First-principles data

With PBEsol ΔSCF on r2SCAN+rVV10 geometries, we obtain for a surface W atom (bonded to 10 W, and to 2 C of the adsorbate; 0.2 Å above the adsorbate-free surface's top heavy atom) beside intact adsorbed HfCp(NMe2)3 on adsorbate-free W(110) (adsorbate coverage of 0.88 per nm²) (remark: its lab check passed, but had no case like this; partly dissociated, with a bond stretched by over 18%) a core-level W 4f7/2 binding energy (from the Fermi level, calibrated to one measured line) of 31.50 eV and a core-level W 4f7/2 binding-energy shift (relative to the substrate's own line) of 0.11 eV.